Computed values

Q: What does DFT-HSE06 give for a neutral aluminum vacancy defect (v_Al) in trigonal intermetallic Mo2Al (space group P-3m1) (27-atom supercell)?
A: The electronic DOS in a window of about ±0.4 eV centered on the Fermi energy is 0.401 states/eV per atom.

Q: What does MS-B86bl give for a thin (100)-oriented layer of intermetallic SrAu5Zn (thickness ≈ 11 Å)?
A: The calculated band-gap energy is 0.00 eV.